At the r2SCAN level, a C_Al-V_Al pair in alpha-Al₂O₃ [R3̄c] (charge +2, C1 but nearly C3 symmetry, atom: the defect's C, with 3 O as neighbours) (remark: the ground state's spin is unsure; a nearby empty level may soften the modes too much) shows a single-atom (Einstein) wavenumber (stiffest axis, with all other atoms held) of 1286 cm-1, a single-atom (Einstein) wavenumber (middle axis, with all other atoms held) of 1278 cm-1 and a single-atom (Einstein) wavenumber (softest axis, with all other atoms held) of 714 cm-1.
At the r2SCAN level, a Mg_In-Hᵢ pair in zinc-blende InP [F4̄3m] (charge 0, C3v symmetry, atom: the defect's H, with 1 P and 1 Mg as neighbours) (remark: the cell may be too small) shows a single-atom (Einstein) wavenumber (stiffest axis, with all other atoms held) of 2438 cm-1, a single-atom (Einstein) wavenumber (middle axis, with all other atoms held) of 356 cm-1 and a single-atom (Einstein) wavenumber (softest axis, with all other atoms held) of 349 cm-1.
At the PBEsol at r2SCAN's lattice level, a F_O-P_Si pair in sinoite (N₂OSi₂) (charge 0, C1 symmetry, atom: the defect's F, with 1 Si as neighbours) shows a single-atom (Einstein) wavenumber (stiffest axis, with all other atoms held) of 702 cm-1.
At the r2SCAN level, a F_N-Mn_Ga pair in wurtzite GaN [P6₃mc] (charge +2, Cs symmetry, atom: the defect's F, with 3 Ga and 1 Mn as neighbours) shows a single-atom (Einstein) wavenumber (stiffest axis, with all other atoms held) of 249 cm-1, a single-atom (Einstein) wavenumber (middle axis, with all other atoms held) of 247 cm-1 and a single-atom (Einstein) wavenumber (softest axis, with all other atoms held) of 241 cm-1.